Computed values

With r2SCAN meta-GGA, we obtain for cubic CoV6Si (space group Pm-3) a ⟨q_Bader⟩(V) of 0.50 e, a ⟨q_Bader⟩(Co) of -1.52 e and a ⟨q_Bader⟩(Si) of -1.50 e.
With r2SCAN meta-GGA, we obtain for rhombohedral TaPa3Na4N8 (space group R-3m) a ⟨q_Bader⟩(Na) of 0.84 e, a ⟨q_Bader⟩(Pa) of 2.50 e, a ⟨q_Bader⟩(Ta) of 2.55 e and a ⟨q_Bader⟩(N) of -1.68 e.
With r2SCAN+rVV10, we obtain for monoclinic Hg2CaRb2Se4 (space group C2/m) a ⟨q_Bader⟩(Rb) of 0.81 e, a ⟨q_Bader⟩(Ca) of 1.50 e, a ⟨q_Bader⟩(Hg) of 0.30 e and a ⟨q_Bader⟩(Se) of -0.93 e.
Calculations on rhombohedral Al8MoHf3 (space group R3m) with r2SCAN meta-GGA yield a ⟨q_Bader⟩(Hf) of 0.97 e, a ⟨q_Bader⟩(Mo) of -0.52 e and a ⟨q_Bader⟩(Al) of -0.30 e.